monoclinic ordered In₀.₅Al₀.₅Se₀.₇₅S₀.₂₅ (space group Cm)
functional: SevenNet-0 (machine-learned potential)
maximum zone-centre phonon frequency ω_max of the modelled cell: 437.0 cm-1

trigonal barium iron tin oxide (Ba₃Fe₂SnO₉) (space group P3̄m1)
functional: HSE06
maximum zone-centre phonon frequency ω_max of the modelled cell: 718.0 cm-1
maximum local spin moment: 3.730 μB

Cu2AgInTiSe4 (space group P-42m)
functional: MACE-MPA-0 (machine-learned potential)
maximum zone-centre phonon frequency ω_max of the modelled cell: 291.5 cm-1

orthorhombic ordered Ta₀.₇₅Nb₀.₂₅Co₂ (space group Imm2)
functional: MACE-MPA-0 (machine-learned potential)
maximum zone-centre phonon frequency ω_max of the modelled cell: 310.9 cm-1
formation energy referenced to the P63/mmc phases of TaCo₂ and NbCo₂: -1.434 meV/atom